Computed values

## Co2Pt4AuCu in No. 99
DFT (PBEsol) results
enthalpy of formation: -0.05 eV atom⁻¹

## Zr4Pd3Au in No. 6
WC results
remark: doubtful: it includes the strain energy of another functional's geometry
enthalpy of formation: -0.64 eV atom⁻¹

## ordered NbSnS3.5Se0.5 in No. 156
DFT (r2SCAN) results
remark: doubtful: it includes the strain energy of another functional's geometry
enthalpy of formation: -0.79 eV atom⁻¹

## BaFeCoP2 in No. 5
r²SCAN+rVV10 results
remark: doubtful: it includes the strain energy of another functional's geometry
enthalpy of formation: -0.83 eV atom⁻¹

## AuBiAs in P213
SOGGA results
enthalpy of formation: -0.02 eV atom⁻¹

## Mg2Ge3ZnS6 in No. 10
DFT (PBEsol) results
enthalpy of formation: -0.72 eV atom⁻¹

## NiMoF6 in No. 148
DFT (r2SCAN) results
enthalpy of formation: -2.54 eV atom⁻¹

## Pb2NiF6 in No. 164
rSCAN results
remark: doubtful: it includes the strain energy of another functional's geometry
enthalpy of formation: -2.45 eV atom⁻¹

## CSe2 in Pa-3
DFT (LDA) results
enthalpy of formation: 1.53 eV atom⁻¹

## ordered Ta0.25Nb0.75Pt2 in No. 71
hybrid DFT (HSE06) results
enthalpy of formation: -0.87 eV atom⁻¹

## C10H2F4O2S in P-1
PBEsol+D3(BJ) results
enthalpy of formation: -0.38 eV atom⁻¹

## VInO3 in No. 194
DFT (LDA) results
remark: doubtful: it includes the strain energy of another functional's geometry
enthalpy of formation: -1.84 eV atom⁻¹

## Ba3ScAlO6 in No. 65
vdW-DF2 results
remark: doubtful: it includes the strain energy of another functional's geometry
enthalpy of formation: -3.28 eV atom⁻¹

## FeCo5Mg2 in No. 139
DFT (PBEsol) results
enthalpy of formation: 0.10 eV atom⁻¹

## NbAu4 in No. 166
hybrid DFT (HSE06) results
enthalpy of formation: 0.00 eV atom⁻¹

## TaS2H in No. 160
HSE06+D3(BJ) results
enthalpy of formation: -1.10 eV atom⁻¹

## ordered MgBe2Se1.5Te1.5 in No. 156
SG4 results
enthalpy of formation: -0.56 eV atom⁻¹

## InGa5BAs7 in R3m
DFT (PBEsol) results
enthalpy of formation: -0.14 eV atom⁻¹

## LiBa2RuO6 in No. 225
WC results
enthalpy of formation: -2.10 eV atom⁻¹

## LaMnSiN in No. 129
DFT (LDA) results
enthalpy of formation: -1.07 eV atom⁻¹

## TaW2Re4 in No. 107
PET-MAD-S 1.6 (machine-learned potential) results
enthalpy of formation: 0.02 eV atom⁻¹

## ScTiCoZn in P4mm
DFT (r2SCAN) results
enthalpy of formation: -0.36 eV atom⁻¹

## CoAg2Cu2Al5 in No. 8
DFT (LDA) results
remark: doubtful: it includes the strain energy of another functional's geometry
enthalpy of formation: -0.23 eV atom⁻¹

## In5H9 in I4mm
DFT (LDA) results
remark: doubtful: it includes the strain energy of another functional's geometry
enthalpy of formation: 0.33 eV atom⁻¹

## Tm3PbSi in No. 221
PET-OMat-S (machine-learned potential) results
enthalpy of formation: -0.33 eV atom⁻¹

## MnNi5Al in No. 123
rev-vdW-DF2 results
remark: not the ground state; doubtful: it includes the strain energy of another functional's geometry
enthalpy of formation: -0.07 eV atom⁻¹

## Sc3RhRu2Ge3 in Amm2
DFT (r2SCAN) results
enthalpy of formation: -0.92 eV atom⁻¹

## MgGaAlSe3Te in P1
DFT (r2SCAN) results
enthalpy of formation: -0.94 eV atom⁻¹

## Cu2N2C2SO in No. 6
HSE06+D3(BJ) results
remark: doubtful: it includes the strain energy of another functional's geometry
enthalpy of formation: -0.01 eV atom⁻¹

## AgAuCu3In in No. 164, P-3m1 order with 100% unlike pairs
rev-vdW-DF2 results
remark: doubtful: it includes the strain energy of another functional's geometry
enthalpy of formation: 0.00 eV atom⁻¹

## Ti5SnSi2 in No. 140
hybrid DFT (HSE06) results
remark: doubtful: it includes the strain energy of another functional's geometry
enthalpy of formation: -0.64 eV atom⁻¹

## Zn3Al2S5Se in No. 146
SCAN results
remark: doubtful: it includes the strain energy of another functional's geometry
enthalpy of formation: -1.08 eV atom⁻¹